Simulation summary

lithium tin germanide (Li3SnGe2) in Cmcm, orthorhombic, compare: mixture by RPBE against the same mixture relaxed again → E_RPBE(compound) − E_RPBE(competing-phase mixture) 61 meV per atom